Formula  Case  Method  Remark  Result
N-decorated O vacancy near the interface of amorphous HfO₂ on amorphous InGaZn₄O₇  6.7 Å into the amorphous InGaZn4O7 from interface 1  TASK  one site in one model; a metastable level in HSE06; the glass itself may hold the carrier; includes a wider rearrangement of the stack; the same calculation in HSE06 missed its lab check  Fermi level above the amorphous InGaZn₄O₇ VBM at which charge states +1 and 0 have equal formation energy 0.77 eV
oxygen interstitial close to the amorphous Al₂O₃/amorphous InGaZn₄O₇ interface  2.5 Å into the amorphous InGaZn4O7 from interface 2, bonded to 3 In at charge 0, bonded to 3 In at charge -2  TASK  one site in one model; the glass itself may hold the carrier; includes a wider rearrangement of the stack; the defect moves or rebonds away from this site; not converged with the cell's size; the same calculation in HSE06 missed its lab check  Fermi level above the amorphous InGaZn₄O₇ VBM at which charge states 0 and -2 have equal formation energy 0.82 eV